Computed values

Crystal & Symmetry & System & Functional & Remark & Result \\
\hline
YPd2Sn & Fm-3m & - & HSEsol & - & near-Fermi-level density of states (DOS, window half-width ≈ 0.2 eV) 0.397 states/eV per atom; mean Fermi speed 6.372 10⁵ m/s \\
InGa$_{2}$PSb$_{2}$ & No. 156 & on the lattice of InGa2PAs2 & DFT (LDA) & - & near-Fermi-level density of states (DOS, window half-width ≈ 0.2 eV) 0.128 states/eV per atom \\
MgSn$_{5}$ & No. 187 & - & DFT-r2SCAN & - & near-Fermi-level density of states (DOS, window half-width ≈ 0.2 eV) 0.481 states/eV per atom; ħω_p (directional average) 8.442 eV; in-plane Drude plasma frequency 9.127 eV; free-carrier plasma energy in the c direction 6.869 eV; orientation-averaged ρλ product 8.894 10⁻¹⁶ Ω m²; ρλ perpendicular to the c-axis 8.014 10⁻¹⁶ Ω m² \\
CaZr$_{2}$Pt$_{3}$ & No. 123 & - & optB88-vdW & - & near-Fermi-level density of states (DOS, window half-width ≈ 0.2 eV) 0.748 states/eV per atom \\
V$_{4}$Ta & No. 166 & - & DFT (LDA) & - & near-Fermi-level density of states (DOS, window half-width ≈ 0.2 eV) 1.673 states/eV per atom \\
tricopper silicide & No. 221 & on the lattice of Ni3Si & OFR2 & - & near-Fermi-level density of states (DOS, window half-width ≈ 0.2 eV) 0.247 states/eV per atom; mean Fermi speed 10.26 10⁵ m/s \\
Mg$_{2}$B & No. 166 & - & BLYP & - & near-Fermi-level density of states (DOS, window half-width ≈ 0.2 eV) 0.320 states/eV per atom \\
Ir$_{2}$RhAl$_{3}$ & No. 65 & +1% biaxial strain in the (001) plane & DFT-HSE06 & - & near-Fermi-level density of states (DOS, window half-width ≈ 0.2 eV) 0.172 states/eV per atom; total energy per atom referenced to zero strain 3.746 meV atom⁻¹; mean biaxial stress (tension positive) 4.433 GPa \\
BaPt$_{3}$P & No. 99 & on the lattice of SrPt3P & DFT-PBEsol & - & near-Fermi-level density of states (DOS, window half-width ≈ 0.2 eV) 0.575 states/eV per atom; ħω_p (directional average) 4.194 eV; in-plane Drude plasma frequency 3.637 eV; free-carrier plasma energy in the c direction 5.129 eV; orientation-averaged ρλ product 14.14 10⁻¹⁶ Ω m²; ρλ perpendicular to the c-axis 16.43 10⁻¹⁶ Ω m² \\
Co$_{5}$Ni & No. 123 & - & DFT-HSE06 & - & near-Fermi-level density of states (DOS, window half-width ≈ 0.2 eV) 0.416 states/eV per atom; DOS spin polarization near E$_{F}$ -42.03 %; highest spin magnetic moment among all atomic sites 2.023 μ_B \\
SrCaAuGa & No. 160 & - & HISS+SOC & - & near-Fermi-level density of states (DOS, window half-width ≈ 0.2 eV) 0.539 states/eV per atom; mean Fermi speed 5.398 10⁵ m/s \\
zirconium monotelluride & No. 187 & +1.5% uniaxial strain along [11-20], other dimensions held & OFR2 & - & near-Fermi-level density of states (DOS, window half-width ≈ 0.2 eV) 0.157 states/eV per atom; mean Fermi speed 2.600 10⁵ m/s; total energy per atom referenced to zero strain 2.148 meV atom⁻¹; uniaxial normal stress (compression negative) 1.987 GPa \\
HfAl$_{5}$ & No. 65 & +2% uniaxial strain along [001], other dimensions held & r2SCAN-L & - & near-Fermi-level density of states (DOS, window half-width ≈ 0.2 eV) 0.549 states/eV per atom; total energy per atom referenced to zero strain 2.306 meV atom⁻¹; uniaxial normal stress (compression negative) 2.758 GPa \\
Y$_{2}$NiSi & No. 38 & on the lattice of Y2IrSi & vdW-DF3-opt2 & - & near-Fermi-level density of states (DOS, window half-width ≈ 0.2 eV) 0.943 states/eV per atom; mean Fermi speed 2.219 10⁵ m/s \\
Ti$_{2}$AlN & No. 194 & +1% biaxial strain in the (0001) plane & MS-B86bl & - & near-Fermi-level density of states (DOS, window half-width ≈ 0.2 eV) 0.448 states/eV per atom; total energy per atom referenced to zero strain 2.572 meV atom⁻¹; mean biaxial stress (tension positive) 3.191 GPa \\
chromium tetraboride & No. 71 & +1.6% biaxial strain in the (001) plane & DFT-HSE06 & - & near-Fermi-level density of states (DOS, window half-width ≈ 0.2 eV) 0.081 states/eV per atom; total energy per atom referenced to zero strain 7.889 meV atom⁻¹; mean biaxial stress (tension positive) 10.44 GPa \\
MgPd$_{2}$Ga & No. 123 & - & DFT-r2SCAN & - & near-Fermi-level density of states (DOS, window half-width ≈ 0.2 eV) 0.392 states/eV per atom; mean Fermi speed 7.286 10⁵ m/s \\
Pd$_{3}$Bi & No. 59 & on the lattice of Pd3Sn & r2SCAN+rVV10 & - & near-Fermi-level density of states (DOS, window half-width ≈ 0.2 eV) 0.507 states/eV per atom \\
TiNi2 & Cmcm & -1% uniaxial strain along [010] & vdW-DF3-opt2 & doubtful: the average over energy may be far from the value at the Fermi level itself, and can even change the other way & near-Fermi-level density of states (DOS, window half-width ≈ 0.2 eV) 0.892 states/eV per atom \\
Ir2Rh2Cu & Cm & at 5 GPa & DFT-r2SCAN & - & near-Fermi-level density of states (DOS, window half-width ≈ 0.2 eV) 0.916 states/eV per atom \\
ZnTiGa$_{2}$ & No. 123 & on the lattice of MgTiGa2 & DFT-r2SCAN & - & near-Fermi-level density of states (DOS, window half-width ≈ 0.2 eV) 0.298 states/eV per atom; mean Fermi speed 6.749 10⁵ m/s \\
Ta$_{2}$Se & No. 129 & +3% biaxial strain in the (001) plane, other dimensions held & r2SCAN+D3(BJ) & - & near-Fermi-level density of states (DOS, window half-width ≈ 0.2 eV) 0.532 states/eV per atom; total energy per atom referenced to zero strain 37.64 meV atom⁻¹; mean biaxial stress (tension positive) 10.21 GPa \\
HfV2N & P4/nmm & on the lattice of HfTa2N & DFT-PBEsol & - & near-Fermi-level density of states (DOS, window half-width ≈ 0.2 eV) 0.936 states/eV per atom; DOS spin polarization near E$_{F}$ 5.26 %; highest spin magnetic moment among all atomic sites 0.501 μ_B \\
PtNiSi$_{2}$ & No. 26 & - & r2SCAN+SOC & - & near-Fermi-level density of states (DOS, window half-width ≈ 0.2 eV) 0.222 states/eV per atom \\
dhcp palladium & No. 194 & - & DFT-r2SCAN & - & near-Fermi-level density of states (DOS, window half-width ≈ 0.2 eV) 2.153 states/eV per atom; mean Fermi speed 2.367 10⁵ m/s \\
BaMgYWO$_{6}$ & No. 8 & - & DFT-r2SCAN & - & near-Fermi-level density of states (DOS, window half-width ≈ 0.2 eV) 0.499 states/eV per atom \\
In4Se3 & R-3m & - & DFT-HSE06 & - & near-Fermi-level density of states (DOS, window half-width ≈ 0.2 eV) 0.346 states/eV per atom \\
PtAg & No. 221 & - & BEEF-vdW & - & near-Fermi-level density of states (DOS, window half-width ≈ 0.2 eV) 1.219 states/eV per atom; mean Fermi speed 3.069 10⁵ m/s \\
HfSiC$_{2}$ & No. 31 & - & DFT-PBEsol & - & near-Fermi-level density of states (DOS, window half-width ≈ 0.2 eV) 0.169 states/eV per atom; Hill-averaged shear modulus G$_{H}$ 147.8 GPa; aggregate Young's modulus Y (VRH) 360.3 GPa; Poisson's ratio (Hill) 0.218; longitudinal wave velocity of the polycrystalline aggregate 6.938 km/s; transverse sound velocity v$_{t}$ of the polycrystalline aggregate 4.164 km/s \\
CdZr$_{2}$N & No. 166 & - & MS-PBEl & - & near-Fermi-level density of states (DOS, window half-width ≈ 0.2 eV) 0.486 states/eV per atom; mean Fermi speed 4.196 10⁵ m/s \\
Zn$_{2}$Al & No. 12 & on the lattice of Au2Al & DFT-r2SCAN & - & near-Fermi-level density of states (DOS, window half-width ≈ 0.2 eV) 0.332 states/eV per atom \\
TiW$_{2}$Al$_{2}$ & No. 127 & - & HSEsol+SOC & - & near-Fermi-level density of states (DOS, window half-width ≈ 0.2 eV) 0.192 states/eV per atom \\